| crystal | space group | case | theory | remark | result | measured |
|---|---|---|---|---|---|---|
| Cs2InCl5 | P4/mmm | - | DFT-LDA | - | theoretical lowest direct bandgap 2.845 eV | - |
| C6H6N4O2 | P-1 | (100) in-plane biaxial strain of -2% | HSE06+D3(BJ) | - | theoretical lowest direct bandgap 3.989 eV | - |
| Mg2 S4 Sn1 | Cmc2_1 | - | evGW0@PBEsol | - | theoretical lowest direct bandgap 2.267 eV | Mg2 S4 Sn1 (orthorhombic, Pnma): band gap = 2.05 eV (approximate) |
| B5AlN4As2 | R3 | - | r2SCAN meta-GGA | - | theoretical lowest direct bandgap 2.340 eV | - |
| Cl1 La1 Se1 | Pmmn | - | r2SCAN+D3(BJ) | doubtful: two programs disagree under rev-vdW-DF2 | theoretical lowest direct bandgap 2.838 eV | - |
| Mg4 Se7 Te1 Zn4 | P3m1 | - | GGA-PBEsol | - | theoretical lowest direct bandgap 0.570 eV | - |
| LiLuS2 | R-3m | -4.5% biaxial strain in the (0001) plane | HSE06 hybrid DFT | - | theoretical lowest direct bandgap 3.804 eV; hole eff. mass (directional harmonic avg.) 0.494 m0; strain energy per atom 39.87 meV/atom; average in-plane stress (tensile positive) -7.808 GPa | - |
| 2H-silver aluminate | - | +2.4% (11-20) biaxial strain, out-of-plane dimension fixed | HSE06 hybrid DFT | - | theoretical lowest direct bandgap 3.679 eV; median photon energy hν for optical transitions 6.598 eV; strain energy per atom 16.63 meV/atom; average in-plane stress (tensile positive) 9.828 GPa | - |
| Ba1 Ca1 O12 Sr2 Ti2 Zr2 | R3m | - | DD-RSH-CAM | - | theoretical lowest direct bandgap 5.162 eV | - |
| Na1 Se4 Ti1 | P2_1/c | - | DSH | - | theoretical lowest direct bandgap 1.972 eV | - |
| B1 In1 P1 Sb1 | P3m1 | - | GW (G0W0@HSE06) | - | theoretical lowest direct bandgap 1.308 eV | - |
| La4 O8 Pt1 | Cmmm | at the lattice parameters of La4NiO8 | HSE06 hybrid DFT | - | theoretical lowest direct bandgap 3.458 eV; hole eff. mass (directional harmonic avg.) 6.069 m0 | - |